{"compound": "Pd5YGe2", "space_group": "No. 71", "method": "r2SCAN", "K0 [GPa]": 144}
{"compound": "Mg3Pd2Ga4", "space_group": "C2/m", "method": "r2SCAN", "K0 [GPa]": 87}
{"compound": "AlMoV2", "space_group": "No. 40", "method": "r2SCAN", "K0 [GPa]": 188}
{"compound": "InNi4Zr", "space_group": "No. 216", "method": "r2SCAN", "K0 [GPa]": 180}
{"compound": "BaSbAsO6", "space_group": "P312", "method": "r2SCAN", "K0 [GPa]": 107}
{"compound": "IrCa3", "space_group": "No. 63", "method": "r2SCAN+rVV10", "K0 [GPa]": 31}
{"compound": "NiNa2O2", "space_group": "No. 36", "method": "r2SCAN+U", "K0 [GPa]": 82}
{"compound": "ZnPO3F", "space_group": "No. 2", "method": "r2SCAN", "K0 [GPa]": 28}
{"compound": "Zn8AuNi2", "space_group": "No. 12", "method": "r2SCAN", "K0 [GPa]": 123}
{"compound": "KHCO3", "space_group": "P21/c", "method": "r2SCAN+rVV10", "K0 [GPa]": 30}
{"compound": "Pt4Pd2Mg", "space_group": "No. 12", "method": "r2SCAN", "K0 [GPa]": 205}
{"compound": "MgCu4Sn-type Ni4MgLa", "method": "r2SCAN", "K0 [GPa]": 118}
{"compound": "TiCu3Te4", "space_group": "No. 215", "method": "r2SCAN+rVV10", "K0 [GPa]": 35}
{"compound": "antiperovskite SnFe3C", "method": "r2SCAN", "K0 [GPa]": 147}
{"compound": "Al6NiY2Si4", "space_group": "No. 166", "method": "r2SCAN", "K0 [GPa]": 91}
{"compound": "Cu3AsSe2S2", "space_group": "No. 42", "method": "r2SCAN", "K0 [GPa]": 74}